{"compound": "monoclinic silver(II,III) oxide (Ag3O4)", "space_group": "P2_1/c, #14", "system": "(010) surface, 13.8 Å film", "method": "PBE+D3(BJ)", "theoretical bandgap [eV]": 0.00}
{"compound": "Cu3Mg2CdP4", "space_group": "P-42m", "method": "PBEsol", "DOS within ~0.4 eV of EF [states/eV per atom]": 0.453, "mixing energy relative to Cu3Cd3P4 and Cu3Mg3P4 in the P-43m structure [meV per atom]": 3.005}
{"compound": "tetragonal HfO8Si2Sn", "space_group": "I-4m2, #119", "system": "substitutional aluminum on the silicon site (site 2 of 2), 1 in 6", "method": "PET-OMat-S (machine-learned potential)", "substitutional energy [eV]": 1.81}
{"compound": "ZrFePdSi2", "space_group": "I-4m2", "method": "PBE", "DOS within ~0.2 eV of EF [states/eV per atom]": 0.550}
{"compound": "1T-hafnium diselenide", "space_group": "P-3m1, #164", "method": "PBE+D3(BJ)", "V/N [Å³ per atom]": 24.2}
{"compound": "Ir2PtAl4", "space_group": "C2/m", "method": "LDA", "remark": "doubtful: it includes the strain energy of another functional's geometry", "mixing energy relative to Ir3Al4 and Pt3Al4 in the C2/m structure [meV per atom]": -3.801}
{"compound": "cubic Cl6CsPdRb", "space_group": "F-43m, #216", "method": "PBEsol", "ρ_calc [g/cc]": 3.550, "mean nearest-neighbor separation [Å]": 2.594, "length of lattice vector a [Å]": 10.02, "average distance d_avg from Cs to the 12 nearest atoms [Å]": 3.547, "average distance d_avg from Rb to the 12 nearest atoms [Å]": 3.547}
{"compound": "rutile tin dioxide", "space_group": "P4_2/mnm, #136", "system": "neutral vacant oxygen site, 24-atom cell, Sn-rich", "method": "r²SCAN", "remark": "doubtful: it includes the strain energy of another functional's geometry", "defect formation enthalpy ΔHf [eV]": 1.79}
{"compound": "NbN", "space_group": "Fm-3m", "method": "PBEsol", "length of lattice vector a [Å]": 4.379, "ρ_calc [g/cc]": 8.459, "mean nearest-neighbor separation [Å]": 2.189, "average distance d_avg from Nb to the 6 nearest atoms [Å]": 2.189, "measured": "a = 4.42 Å (rock salt), density = 8.47 g/cm³ (fcc)"}
{"compound": "ω-titanium", "system": "(10-10) surface, 6.6 Å film", "method": "MEAM (force field)", "surface formation energy [J/m2]": 2.79, "measured": "Ti (P63/mmc): mean surface energy = 1.7 J/m²"}
{"compound": "RbCdScN2", "space_group": "Pmm2", "system": "K substituting for Rb, 1 in 6", "method": "r²SCAN", "substitutional energy [eV]": 0.00}
{"compound": "orthorhombic CNbSTa", "space_group": "Imm2, #44", "system": "(010) surface, 9.5 Å film", "method": "PBE", "WF [eV]": 4.61}